1. Au3In2Sb in Cmcm, (010) surface, 7.4 Å film: r2SCAN work function 4.28 eV
2. ZrHf<sub>2</sub>C<sub>2</sub>N(10-10) surface in No. 164, film thickness 8.4 Å: PBEsol work function 4.35 eV
3. Co<sub>6</sub>Ta<sub>2</sub>B(111) surface in No. 225, film thickness 4.2 Å: PBEsol+SOC work function 5.23 eV
4. Sc5AuAl4 in P4/mmm, (110) surface, 4.8 Å film: r2SCAN work function 3.31 eV
5. Al<sub>3</sub>AgSc<sub>3</sub>Ge<sub>2</sub>(10-10) surface in No. 189, film thickness 17.5 Å: r2SCAN+D3(BJ) work function 3.26 eV
6. Ir<sub>4</sub>TiSc<sub>3</sub>(110) surface in No. 123, film thickness 4.4 Å: PBEsol work function 3.99 eV
7. Sr2Au2Bi, (110) film, about 14 Å thick (on the ordered crystal's own axes), with Ba for the outermost Sr: PBEsol (remark: doubtful) work function 2.09 eV
8. W<sub>3</sub>Nb<sub>4</sub>(0001) surface in No. 166, film thickness 19.4 Å: TASK work function 3.67 eV
9. Sc<sub>2</sub>MgB<sub>6</sub>(10-10) surface in No. 191, film thickness 18.6 Å: PBEsol work function 3.81 eV
10. InTi<sub>2</sub>N(11-20) surface in No. 160, film thickness 6.1 Å: LDA work function 3.63 eV
11. Sc5IrIn4 in P4/mmm, (110) surface, 6.7 Å film: r2SCAN (remark: doubtful) work function 3.87 eV
12. MnMgGe(100) surface in No. 129, film thickness 9.6 Å: PBEsol work function 4.31 eV
13. InAgBa<sub>4</sub>(101) surface in No. 123, film thickness 7.9 Å: HISS work function 2.38 eV
14. Y<sub>3</sub>N<sub>2</sub>(11-20) surface in No. 166, film thickness 6.9 Å: r2SCAN+SOC work function 2.97 eV
15. Zn<sub>2</sub>AgPd(110) surface in No. 225, film thickness 10.8 Å: HISS work function 4.57 eV
16. Cu<sub>2</sub>HfSi<sub>2</sub>(100) surface in No. 139, film thickness 3.7 Å: LDA work function 4.37 eV
17. Ni<sub>3</sub>GeSe<sub>4</sub>(100) surface in No. 121, film thickness 5.4 Å: PBEsol work function 4.89 eV
18. In<sub>4</sub>Au<sub>3</sub>Sb<sub>2</sub>(010) surface in No. 71, film thickness 4.7 Å: HSE06 work function 4.50 eV
19. Rb2TcBr2I4 in C2/m, (110) surface, 12.3 Å film: PBEsol work function 5.16 eV
20. CuPd<sub>2</sub>Mg<sub>6</sub>(11-20) surface in No. 164, film thickness 9.1 Å: optB88-vdW work function 4.08 eV
21. Sc6MnAs2, (10-10) film, about 12 Å thick (on the ordered crystal's own axes), with Ti for the outermost Sc: r2SCAN work function 3.62 eV
22. Sc3S2 in R-3m, (11-20) surface, 3.6 Å film: HSE06 work function 3.07 eV
23. Ti<sub>2</sub>BN(001) surface in No. 63, film thickness 6.0 Å: HISS work function 3.48 eV
24. Bi<sub>2</sub>HgSn<sub>2</sub>(001) surface in No. 2, film thickness 17.2 Å: HSE12 (remark: doubtful) work function 4.16 eV
25. In in P4132, (001) surface, 8.1 Å film: r2SCAN+rVV10 work function 4.04 eV [measured: In (I4/mmm): work function = 4.09 eV (polycrystal, photoelectric effect)]
26. MoV<sub>2</sub>Ge<sub>6</sub>(001) surface in No. 21, film thickness 19.7 Å: HSE12s (remark: doubtful) work function 4.67 eV
27. AuPd<sub>8</sub>(100) surface in No. 139, film thickness 4.1 Å: PBEsol work function 4.74 eV
28. Mo2C, (11-20) film, about 10 Å thick, with Cr for the outermost Mo: PBEsol work function 4.34 eV
29. Zn<sub>4</sub>Ag<sub>4</sub>Ba(101) surface in No. 87, film thickness 8.1 Å: SG4 work function 3.45 eV
30. SnCuCa(10-10) surface in No. 189, film thickness 19.1 Å: HSE06 work function 3.05 eV
31. Ga<sub>3</sub>NiMg<sub>2</sub>, film, in (010) orientation,, ≈8-Å-thick layer, indices in the ordered crystal's lattice basis: HSE06 work function 3.91 eV
32. Al<sub>3</sub>CuAg(110) surface in No. 107, film thickness 4.0 Å: r2SCAN+D4 work function 4.36 eV